First-principles data

## monoclinic Ba₃Au₃Sn₈ [No. 12]
DFT (r2SCAN) results
maximum ρλ over the transport axes: 67.3 ×10⁻¹⁶ Ω m²

## MnPd6Au12 [R-3]
DFT (r2SCAN) results
shortest Mn–Pd bond length: 2.67 angstrom
distance between nearest gold atoms: 2.78 angstrom
shortest Mn–Au bond length: 2.78 angstrom

## orthorhombic Mn₂Co₂GeSi [No. 26]
DFT (r2SCAN) results
maximum ρλ over the transport axes: 45.4 ×10⁻¹⁶ Ω m²
spin polarization of the current: 98 %

## La21Fe8Sn7C12 [Fm-3m]
DFT (r2SCAN) results
average Fe spin moment ms (apportioned from the total): 1.44 μ_B

## orthorhombic sodium niobate (NaNbO₃) [No. 31]
r2SCAN+SOC results
spin-splitting energy ΔE (VB): 0.00 meV
conduction-band spin splitting Δc: 0.00 meV
spin-splitting strength α in the conduction band: 0.06 eV Å

## orthorhombic LaBi₂F₁₁ [No. 72]
DFT (r2SCAN) results
volume-normalised absorption cross-section of a small spherical particle in water over 400–700 nm: 2.6 μm²/μm³
volume-normalised absorption cross-section of a small spherical particle in water over 700–1350 nm: 20 μm²/μm³

## trigonal IrTeSe [No. 156]
r2SCAN+rVV10 results
5d-projected electron count per Ir site in the occupied bands: 7.9
iridium 5d band centre (filled states only, Fermi level at zero): -2.65 eV
5s-projected electron count per Te site in the occupied bands: 1.8
tellurium 5s band centre (filled states only, Fermi level at zero): -11.50 eV
5p-projected electron count per Te site in the occupied bands: 3.9
tellurium 5p band centre (filled states only, Fermi level at zero): -3.42 eV

## trigonal Li₂SnN₂ [No. 164]
DFT (r2SCAN) results
mean net atomic charge of Li from Bader analysis: 0.86 e
mean net atomic charge of Sn from Bader analysis: 2.05 e
mean net atomic charge of N from Bader analysis: -1.89 e

## tetragonal RuZnSn [No. 139]
DFT (r2SCAN) results
density of states at the Fermi energy: 0.56 per eV per atom

## Rb4Mg3Br10 [I4/mmm]
hybrid DFT (HSE06) results
calculated band gap: 4.28 eV

## orthorhombic RbAuP [No. 64]
r2SCAN+rVV10 results
mean net atomic charge of Rb from Bader analysis: 0.79 e
mean net atomic charge of Au from Bader analysis: -0.39 e
mean net atomic charge of P from Bader analysis: -0.39 e

## CsMoO2Cl3 [Imma]
r2SCAN+rVV10 shifted to the HSE06 gap results
real part of the refractive index for E ∥ a at 589 nm: 1.97
n (E ∥ b, λ = 589 nm): 1.94
refractive index along the c axis at 589 nm: 1.85

## HgWO3F2 [P21/m]
r2SCAN shifted to the HSE06 gap results
direct absorption edge (α = 1 μm⁻¹): 5.23 eV
calculated absorption onset relative to the band gap: 0.40 eV
direct absorption edge (α = 10 μm⁻¹): 5.48 eV
direct-transition absorption coefficient α(589 nm): 0.00 per μm
ideal solar cell efficiency η (thickness L = 0.5 μm, direct absorption): 0.0 %

## RaCuS3 [P21]
r2SCAN+rVV10 results
heat of formation: -1.03 eV atom⁻¹

## rhombohedral RbTl₂YCl₆ [No. 146]
r2SCAN+rVV10 results
volume: 32.6 Å³ per atom

## tetragonal NbNi₁₂Si₃ [No. 123]
DFT (r2SCAN) results
maximum ρλ over the transport axes: 126 ×10⁻¹⁶ Ω m²

## rhombohedral SrMg₂Zn₂In₂ [No. 166]
DFT (r2SCAN) results
unscreened intraband plasma energy: 4.22 eV
smallest eigenvalue of the unscreened plasma frequency tensor: 2.93 eV
energy of the lowest-lying plasmon: 11.12 eV
percentage of solar radiation absorbed by an opaque slab: 41 %
VLT (10 nm film): 14 %
hyperbolic bandwidth: 0.00 eV

## monoclinic Mo₃(PO₄)₄ [No. 14]
hybrid DFT (HSE06) results
maximum absolute local magnetic moment on Mo (atomic-sphere integration): 1.11 μ_B

## tetragonal lanthanum copper oxysulfide (LaCuOS) [No. 129]
DFT (r2SCAN) results
bulk elastic modulus: 90 GPa

## orthorhombic Ag₅BiS₄ [No. 59]
DFT (r2SCAN) results
electric field gradient (EFG) Vzz at bismuth nuclei: -25.0 ×10²¹ V/m²
electric field gradient asymmetry η at the bismuth nucleus: 0.73
modulus of the bismuth nuclear quadrupole coupling e²Qq/h: 255 MHz
highest nuclear quadrupole resonance frequency of bismuth: 40.7 MHz

## orthorhombic CaIrSn [No. 62]
DFT (r2SCAN) results
unscreened plasma frequency: 3.95 eV
rms Fermi velocity ⟨v_F²⟩^(1/2): 4.97 ×10⁵ m/s
bulk resistivity × electron mean free path: 16.4 ×10⁻¹⁶ Ω m²
min. plasma freq.: 3.23 eV
maximum plasma frequency: 4.82 eV
resistivity–mean free path product along the best axis: 11.1 ×10⁻¹⁶ Ω m²

## Y3CuSe2 [C2/m]
DFT (r2SCAN) results
L*: 62
a*: 5
CIELAB yellow-blue coordinate b*: 9
CIELAB chroma: 11

## ZnSiP [C2/m]
r2SCAN+SOC results
spin-splitting energy ΔE (VB): 0.00 meV
α (VB spin splitting): 0.00 eV Å
conduction-band spin splitting Δc: 0.00 meV
spin-splitting strength α in the conduction band: 0.00 eV Å

## tetragonal CoCuGa₂ [No. 123]
DFT (r2SCAN) results
unscreened plasma frequency: 5.27 eV
rms Fermi velocity ⟨v_F²⟩^(1/2): 7.56 ×10⁵ m/s
bulk resistivity × electron mean free path: 14.0 ×10⁻¹⁶ Ω m²
min. plasma freq.: 3.13 eV
maximum plasma frequency: 6.06 eV
resistivity–mean free path product along the best axis: 10.9 ×10⁻¹⁶ Ω m²